DFT results

Calculations on a Si vacancy with added 4 H near the interface of amorphous SiO2 on amorphous InGaZnO4 (1.8 Å into the amorphous SiO2 from interface 1) with hybrid DFT (HSE06) (remark: one site in one model; this method missed its lab check) yield an E(+1/0) − E_V, with E_V of amorphous InGaZnO4 of 0.90 eV. Calculations on O vacancy with added S near the amorphous HfO2/amorphous InGaZnO4 interface (0.0 Å deep in a-HfO2, measured from interface 1) with HISS (remark: one site in one model; the glass itself may hold the carrier; the defect moves or rebonds away from this site; includes a wider rearrangement of the stack; the same calculation in HSE06 missed its lab check) yield an E(+6/+4) − E_V, with E_V of amorphous InGaZnO4 of 2.78 eV and an E(+6/0) − E_V, with E_V of amorphous InGaZnO4 of 2.77 eV. With DFT (r2SCAN), we obtain for a Ga vacancy near the interface of amorphous Al2O3 on amorphous InGaZnO4 (2.2 Å into the amorphous InGaZnO4 from interface 1) (remark: one site in one model; the glass itself may hold the carrier; includes a wider rearrangement of the stack; the same calculation in HSE06 missed its lab check) an E(+3/+1) − E_V, with E_V of amorphous InGaZnO4 of 0.12 eV and an E(+1/0) − E_V, with E_V of amorphous InGaZnO4 of 0.75 eV.